Computed values

According to binary-encounter-Bethe (BEB) theory on G0W0 levels//ωB97X-D3(BJ), gaseous HfCl4 (name: hafnium tetrachloride) (remark: not checked against measurements) has an electron-impact total ionization cross section (TICS) at 15 eV of 1.96 Å², an electron-impact total ionization cross section (TICS) at 20 eV of 6.40 Å², an electron-impact total ionization cross section (TICS) at 30 eV of 12.0 Å², an electron-impact total ionization cross section (TICS) at 50 eV of 16.3 Å², an electron-impact total ionization cross section (TICS) at 70 eV of 17.0 Å² and an electron-impact total ionization cross section (TICS) at 100 eV of 16.3 Å².